{"formula": "CdTe (cadmium telluride)", "case": "+2.4% biaxial (001) strain at constant perpendicular cell length", "xc": "WC", "total energy per atom referenced to zero strain [meV/atom]": 10.14, "direction-averaged in-plane stress σ_ip (positive for tension) [GPa]": 1.927}
{"formula": "Al2AsIn2P3", "sg": "R3m", "case": "biaxially strained by -1.2% in the (0001) plane", "xc": "GFN1-xTB (tight binding)", "total energy per atom referenced to zero strain [meV/atom]": 2.761, "direction-averaged in-plane stress σ_ip (positive for tension) [GPa]": -1.565}
{"formula": "BInN2", "sg": "P-4m2", "case": "under uniaxial strain of +1.5% in the [110] direction", "xc": "PBE", "total energy per atom referenced to zero strain [meV/atom]": 1.526, "applied uniaxial stress (σ > 0 for tension) [GPa]": 3.146}
{"formula": "In2SSe", "case": "nanosheet, uniaxial strain ε_yy = +4%, y in-plane and ⊥ shortest lattice vector", "xc": "r2SCAN", "total energy per atom referenced to zero strain [meV/atom]": 9.094, "2D uniaxial stress σ (positive in tension) [N/m]": 2.127}
{"formula": "Cs2PtI6", "sg": "Fm-3m", "case": "-2.4% biaxial strain in the (001) plane", "xc": "SevenNet-l3i5+D3(BJ) (machine-learned potential)", "total energy per atom referenced to zero strain [meV/atom]": 2.132, "direction-averaged in-plane stress σ_ip (positive for tension) [GPa]": -0.372}
{"formula": "PtS2Se2Sn", "sg": "P3m1", "case": "under uniaxial strain of +2.4% in the [1-100] direction", "xc": "r2SCAN+D3(BJ)", "total energy per atom referenced to zero strain [meV/atom]": 5.139, "applied uniaxial stress (σ > 0 for tension) [GPa]": 3.065}
{"formula": "CrPSe4", "case": "sheet, +1.5% biaxial strain in its plane", "xc": "PET-OMat-S (machine-learned potential)", "total energy per atom referenced to zero strain [meV/atom]": 2.885, "average in-plane stress σ_2D (+ tensile, − compressive) [N/m]": 0.803}
{"formula": "Al4CuRu", "sg": "P4/mmm", "case": "biaxially strained by +2% in the (001) plane", "xc": "r2SCAN", "remark": "doubtful", "total energy per atom referenced to zero strain [meV/atom]": 8.541}
{"formula": "CCr4Mo4N7", "sg": "P3m1", "case": "biaxially strained by -1% in the (0001) plane", "xc": "MACE-MPA-0 (machine-learned potential)", "total energy per atom referenced to zero strain [meV/atom]": 4.056, "direction-averaged in-plane stress σ_ip (positive for tension) [GPa]": -7.097}
{"formula": "Hf3NbO8", "sg": "Pmm2", "case": "under uniaxial strain of -1.5% in the [001] direction", "xc": "PBE", "total energy per atom referenced to zero strain [meV/atom]": 2.244, "applied uniaxial stress (σ > 0 for tension) [GPa]": -3.953}
{"formula": "CuPt-ordered AsGa2P", "case": "+3% strain along [0001], no Poisson relaxation", "xc": "PBE", "total energy per atom referenced to zero strain [meV/atom]": 8.249, "applied uniaxial stress (σ > 0 for tension) [GPa]": 4.045}
{"formula": "CdNiO2", "sg": "R-3m", "case": "+2.4% biaxial strain in the (0001) plane, other dimensions held", "xc": "PET-OMat-S (machine-learned potential)", "total energy per atom referenced to zero strain [meV/atom]": 13.75, "direction-averaged in-plane stress σ_ip (positive for tension) [GPa]": 7.450}